First-principles data

crystal; space group; functional; result
ordered Mg0.5Hg0.5O; #15; r2SCAN; "quadrupole coupling size (Hg) 643 MHz; highest NQR line (Hg) 322 MHz"
VAu; #12; r2SCAN; "quadrupole coupling size (Au) 33.7 MHz; highest NQR line (Au) 16.9 MHz"
SrCa4Ir; Immm; r2SCAN; "quadrupole coupling size (Ir) 456 MHz; highest NQR line (Ir) 234 MHz"
BaNi2Ir; R-3m; r2SCAN; "quadrupole coupling size (Ni) 1.88 MHz; highest NQR line (Ni) 0.940 MHz; field gradient Vzz (Ir) 17.0 ×10²¹ V/m²; field gradient's asymmetry (Ir) 0.00; quadrupole coupling size (Ir) 336 MHz; highest NQR line (Ir) 168 MHz"
K3Mg2HgF9; #164; r2SCAN; "quadrupole coupling size (Hg) 64.7 MHz; highest NQR line (Hg) 32.4 MHz"
ScAuZn11; #12; r2SCAN; "quadrupole coupling size (Au) 73.3 MHz; highest NQR line (Au) 41.6 MHz"
PtAgAu2; #123; r2SCAN; "quadrupole coupling size (Au) 120 MHz; highest NQR line (Au) 67.9 MHz"
VAuGa; #129; r2SCAN; "quadrupole coupling size (Au) 148 MHz; highest NQR line (Au) 74.1 MHz"
Ni2IrSe6; #12; r2SCAN+rVV10; "quadrupole coupling size (Ir) 221 MHz; highest NQR line (Ir) 111 MHz"
BaSr4Ir; C2/m; r2SCAN; "quadrupole coupling size (Ir) 222 MHz; highest NQR line (Ir) 112 MHz"
NiIrGe2; #31; r2SCAN; "quadrupole coupling size (Ir) 285 MHz; highest NQR line (Ir) 143 MHz"
SrPdIrO6; #163; r2SCAN; "quadrupole coupling size (Ir) 197 MHz; highest NQR line (Ir) 98.4 MHz"
CaIrSn; #129; r2SCAN; "quadrupole coupling size (Ir) 20.5 MHz; highest NQR line (Ir) 10.3 MHz"
La2Au6Zn; #164; r2SCAN; "quadrupole coupling size (Au) 128 MHz; highest NQR line (Au) 67.2 MHz; quadrupole coupling size (Zn) 0.217 MHz; highest NQR line (Zn) 0.065 MHz"
La2Pd4AuGe3; #115; r2SCAN; "quadrupole coupling size (Au) 196 MHz; highest NQR line (Au) 98.2 MHz"
Ba7Ir(BO3)6; #148; r2SCAN; "quadrupole coupling size (B) 2.58 MHz; highest NQR line (B) 1.31 MHz"
Ta2Ir2InSb; #122; r2SCAN; "quadrupole coupling size (Ir) 161 MHz; highest NQR line (Ir) 91.4 MHz"
Ta2NbIr; #40; r2SCAN; "quadrupole coupling size (Ir) 39.9 MHz; highest NQR line (Ir) 21.2 MHz"
Ba4Ir6O19; #197; r2SCAN; "quadrupole coupling size (Ir) 424 MHz; highest NQR line (Ir) 218 MHz"
La2Ir; P-3m1; r2SCAN+rVV10; "quadrupole coupling size (Ir) 42.7 MHz; highest NQR line (Ir) 21.3 MHz"
ScAu2Al2; #139; r2SCAN; "quadrupole coupling size (Au) 265 MHz; highest NQR line (Au) 132 MHz"
Sr2CuAl; #160; r2SCAN+rVV10; "quadrupole coupling size (Al) 7.40 MHz; highest NQR line (Al) 2.22 MHz"
NiAu2Sn2; #141; r2SCAN; "quadrupole coupling size (Au) 80.2 MHz; highest NQR line (Au) 44.2 MHz"
NiPdIrO6; P-31c; r2SCAN+U; "quadrupole coupling size (Ir) 117 MHz; highest NQR line (Ir) 58.5 MHz"
TiIrZn3; #11; r2SCAN; "quadrupole coupling size (Ir) 302 MHz; highest NQR line (Ir) 152 MHz"
CaAuGa4; Cmcm; r2SCAN; "quadrupole coupling size (Au) 61.1 MHz; highest NQR line (Au) 30.6 MHz"
C10H9AuBrNS; #2; r2SCAN+rVV10; "quadrupole coupling size (Au) 832 MHz; highest NQR line (Au) 416 MHz"
Sc8Ni2Au; #12; r2SCAN; "quadrupole coupling size (Au) 298 MHz; highest NQR line (Au) 158 MHz"
Cs2KHgBr5; #36; r2SCAN+rVV10; "quadrupole coupling size (Hg) 59.5 MHz; highest NQR line (Hg) 31.8 MHz"
Zr2Ag3Au2; #65; r2SCAN; "quadrupole coupling size (Au) 268 MHz; highest NQR line (Au) 135 MHz"
Ba2AuIn; #123; r2SCAN; "quadrupole coupling size (Au) 104 MHz; highest NQR line (Au) 51.8 MHz"
Ba3Sr2Ga2; #12; r2SCAN; "quadrupole coupling size (Ga) 29.8 MHz; highest NQR line (Ga) 15.9 MHz"